the gas-phase dissociative ionization e⁻ + BCl2(dmae) → BCl2⁺ + dmae + 2 e⁻ (dmae: 2-dimethylaminoethoxo) was studied in PBE0-D3(BJ)//ωB97X-D3(BJ) (remark: not checked against measurements), where its thermochemical onset at 0 K equals 13.49 eV.

the gas-phase dissociative ionization e⁻ + BMe2(OAc) → BMe2 + OAc⁺ (rearranged) + 2 e⁻ was studied in PBE0-D3(BJ)//ωB97X-D3(BJ) (remark: not checked against measurements), where its thermochemical onset at 0 K equals 13.36 eV.

the gas-phase dissociative ionization e⁻ + MoO2HCl → MoO2H⁺ (rearranged) + Cl + 2 e⁻ was studied in ωB97M-V//ωB97X-D3(BJ) (remark: not checked against measurements; unsure, as CCSD(T) disagrees), where its thermochemical onset at 0 K equals 12.22 eV.

the electron-impact fragmentation of GaI2 gas into the cation GaI⁺ and the atomic anion I⁻ was studied in B2GP-PLYP-D3(BJ)//ωB97X-D3(BJ) (remark: not checked against measurements), where its thermochemical onset at 0 K equals 7.21 eV.

Within r2SCAN-D4//ωB97X-D3(BJ), the WHF + F⁺ + 2e⁻ channel in the electron ionization of gas-phase WHF2 (remark: not checked against measurements; a ground state's spin is unsure) is found to have a thermochemical onset at 0 K of 23.43 eV.

the gas-phase ion-pair formation e⁻ + HtBu-amd → tBu-amd⁺ (rearranged) + H⁻ + e⁻ (parent molecule: N,N'-di-tert-butylacetamidine) was studied in r2SCAN-D4//ωB97X-D3(BJ) (remark: not checked against measurements), where its thermochemical onset at 0 K equals 8.57 eV.

the gas-phase ion-pair formation e⁻ + TaMeCl4 → TaCl4⁺ + CH3⁻ + e⁻ was studied in ωB97M-V//ωB97X-D3(BJ) (remark: not checked against measurements), where its thermochemical onset at 0 K equals 9.49 eV.

Within CCSD(T)//ωB97X-D3(BJ), electron-impact cracking of SnF2(NH2)2 gas to SnF2(NH2)⁺ + NH2 + 2e⁻ (remark: not checked against measurements; a structure keeps a stray imaginary mode) is found to have a thermochemical onset at 0 K of 11.94 eV.

Within B2GP-PLYP-D3(BJ)//ωB97X-D3(BJ), the process e⁻ + GeCl4(NH3) → GeCl4⁻ + NH3 (DEA, gas phase) (remark: not checked against measurements) is found to have a thermochemical onset at 0 K of -1.73 eV.

the loss of F⁻ from AlOF on gas-phase electron attachment to leave neutral AlO was studied in PBE0-D3(BJ)//ωB97X-D3(BJ) (remark: not checked against measurements), where its thermochemical onset at 0 K equals 2.45 eV.

electron-impact ion-pair formation from gas-phase CH2(SiCl3)2 giving rearranged SiCl3CH2SiCl2⁺ and Cl⁻ (parent molecule: bis(trichlorosilyl)methane) was studied in B2GP-PLYP-D3(BJ)//ωB97X-D3(BJ) (remark: not checked against measurements), where its thermochemical onset at 0 K equals 7.88 eV.

the gas-phase dissociative electron attachment e⁻ + TeH(NEtMe) → Te(NEtMe) + H⁻ was studied in B2GP-PLYP-D3(BJ)//ωB97X-D3(BJ) (remark: not checked against measurements), where its thermochemical onset at 0 K equals 1.89 eV.

the gas-phase ion-pair formation e⁻ + BaS → Ba⁺ + S⁻ + e⁻ was studied in B2GP-PLYP-D3(BJ)//ωB97X-D3(BJ) (remark: not checked against measurements), where its thermochemical onset at 0 K equals 7.55 eV.

Within B2GP-PLYP-D3(BJ)//ωB97X-D3(BJ), the gas-phase dissociative ionization e⁻ + Cu(acac)(OH2) → Cu(OH2)⁺ + acac + 2 e⁻ (acac: acetylacetonato) (remark: not checked against measurements) is found to have a thermochemical onset at 0 K of 10.26 eV.

the gas-phase dissociative electron attachment e⁻ + GaH(NMe2) → GaH⁻ + NMe2 was studied in B2GP-PLYP-D3(BJ)//ωB97X-D3(BJ) (remark: not checked against measurements), where its thermochemical onset at 0 K equals 1.67 eV.

electron-impact cracking of GaF(NH2) gas to Ga(NH2)⁺ + F + 2e⁻ was studied in PBE0-D3(BJ)//ωB97X-D3(BJ) (remark: not checked against measurements), where its thermochemical onset at 0 K equals 11.92 eV.